Computed values

the cleavage of the Sc–N bond by aqueous OH⁻ in the Sc(OH)₂(H₂O)-NHSc(OH)₂(H₂O) cluster model of ScN (with 3 extra water molecules treated explicitly, 1 mol L⁻¹ etchant, via hydrolysis) was studied in r2SCAN-D4/SMD//B3LYP-D4 (remark: this method missed its lab check; includes the metal's uptake of water; the metal may hold too few waters; forms with a further bridge, which can be much lower, were left out), where its relative free energy of the product complex (PC) at 25 °C, with the sum of the isolated reactants set to zero equals -146.6 kJ/mol.